Computed values

Task: estimate the ωB97M-V//ωB97X-D3(BJ) result for the gas-phase dissociative electron attachment e⁻ + Mo(NtBu)(NH2)2 → Mo(NH2)2⁻ + NtBu (remark: not checked against measurements; a ground state's spin is unsure).
Answer: thermochemical threshold energy at 0 K 3.91 eV

Task: estimate the r2SCAN+rVV10 result for the band of the Si-O stretch of O bonded to two In and Si (one mode per cell) at the reacting site after the step O-H* + SiMe3(NMe2) → O-SiMe3* + HNMe2 on hydroxylated bixbyite In2O3(111), with 3.4 bridging OH per nm² (1.8 nm² cell) (remark: noisy force constants; the product may have lower forms).
Answer: Cartesian force constant between the bond's two atoms (along the bond) 24.8 eV/Å² and share of the named motion in the band 69 %

Q: What does HSE06 on r2SCAN geometries give for an O atom (bonded to 3 In and 1 Zn; 3.10 Å from the defect) at an O vacancy (charge 0; the missing O was bonded to 4 In; nearest metals In at 1.7 Å, In at 1.8 Å, In at 2.5 Å, Zn at 2.9 Å and In at 2.9 Å) in amorphous In-Zn mixed oxide with a molar In-to-Zn ratio of 1:2 (remark: such values missed their lab check; a learned potential made the glass; includes a lasting rearrangement of the glass)?
A: The quadrupole coupling C_Q of ¹⁷O is -2.21 MHz.

Q: What does RPBE//rev-vdW-DF2 give for WCl3 [R-3, No. 148] (remark: not checked against measurements; has imaginary modes; open d shells are described poorly without a U)?
A: The formation energy is -0.69 eV/atom.

Q: What does rev-vdW-DF2 give for PhSH adsorbed on bare Mo(110) (coverage 0.89 per nm², intact) (remark: at best metastable, as a reacted form is lower in r2SCAN+rVV10)?
A: The shortest bond from adsorbate S to surface Mo is 2.44 Å.

Task: estimate the CCSD(T)//ωB97X-D3(BJ) result for the electron-impact fragmentation of AlH2Br gas into the cation AlH2⁺ and the atomic anion Br⁻ (remark: not checked against measurements).
Answer: thermochemical threshold energy at 0 K 8.26 eV

Task: estimate the scalar-relativistic r2SCAN result for the B + I system (two neutral atoms in free space) (lowest electronic state found, the interaction energy over the bare nuclei's repulsion) (remark: not checked against measurements).
Answer: screening function (1.8 Å apart) -0.00122 and screening function (2 Å apart) -0.00190

Task: estimate the r2SCAN+rVV10 result for one N2 molecule in bond-switch-generated a-SiO2 of normal density (at one cell's lowest site, centred 3.25 Å from the nearest atom of the undisturbed glass, closest contact N to O 3.13 Å, at rest) (remark: the glass is a bond-switching model).
Answer: Bader charge of the molecule 0.00 e, bond length in the molecule 1.112 Å, largest displacement of an atom of the glass 0.06 Å and strain energy of the glass 0.00 eV

Q: What does scalar-relativistic r2SCAN give for the Al + P system (two neutral atoms in free space) (lowest electronic state found, positive if the P end is positive)?
A: The dipole moment (0.9 Å apart) is -0.79 D, the dipole moment (1 Å apart) is -0.85 D, the dipole moment (1.1 Å apart) is -1.04 D, the dipole moment (1.2 Å apart) is -1.40 D, the dipole moment (1.3 Å apart) is -1.87 D and the dipole moment (1.4 Å apart) is -2.34 D.

Q: What does harmonic transition-state theory on r2SCAN+rVV10//rev-vdW-DF2 give for *CH3NCH → *CH2NCH + *H on CoSi2(111) (Si-terminated) (remark: the same calculation in rev-vdW-DF2 missed its lab check on barriers)?
A: The log10 of the forward rate constant in s⁻¹ (200 °C) is -2.0, the log10 of the forward rate constant in s⁻¹ (300 °C) is 0.4, the log10 of the forward rate constant in s⁻¹ (400 °C) is 2.2 and the log10 of the backward rate constant in s⁻¹ (300 °C, per site at unit coverages) is 5.1.

Task: estimate the r2SCAN+rVV10 result for a 5-atom Au cluster on the bare TaC(100) surface (lowest form found, unreacted with the surface) (remark: this method missed its lab check; a larger cell may hold a lower, longer shape).
Answer: binding energy per atom against isolated adatoms (positive if bound) 0.31 eV, energy to detach one atom as an isolated adatom 0.37 eV, energy per atom relative to the bulk metal 0.59 eV, binding energy per atom against free atoms (positive if bound) 3.23 eV and energy to split into adsorbed clusters of 3 and 2 atoms 0.81 eV

Task: estimate the r2SCAN result for a Ga atom (bonded to 5 O; 4.00 Å from the defect) at interstitial H (charge -1; as H on metal; nearest metals Ga at 1.6 Å, Ga at 2.5 Å, Ga at 2.6 Å, Ga at 2.8 Å and Ga at 3.7 Å) in amorphous Ga2O3 (remark: not checked against measurements; a learned potential made the glass; usually not the lowest form at this charge; includes a lasting rearrangement of the glass; without the cell's charged background, about 0.2 eV higher per unit of positive charge; with the core hole its sign may differ).
Answer: initial-state Ga 1s binding-energy shift (relative to its element's mean in the defect-free film) -0.20 eV and initial-state Ga 1s binding-energy shift (relative to the same atom without the defect) -0.03 eV